a Si vacancy near the interface of SiO2 on 4H-SiC(1-100) (1.1 Å into the 4H-SiC from interface 2, at a site bonded to 3 C + 1 O) was studied in TASK (remark: one site in one model; a metastable level in HSE06; the defect moves or rebonds away from this site; includes a wider rearrangement of the stack; its rebonding leaves an atom further out short of a bond; a broken-symmetry spin state; the same calculation in HSE06 missed its lab check), where its 0/-1 CTL referenced to the 4H-SiC VBM equals 1.16 eV.
Within HSE06, a Hg_Ge center in argutite (GeO2) (net spin 1 μB at charge -1 and 0 μB at charge -2) (remark: such barriers missed their lab check, and real ones can be far lower) is found to have a classical electron capture barrier at charge -1 from the configuration coordinate diagram of 0.04 eV, a Marcus electron-capture barrier, q = -1 of 0.05 eV and a Marcus barrier for hole capture in charge state -2 of 0.58 eV.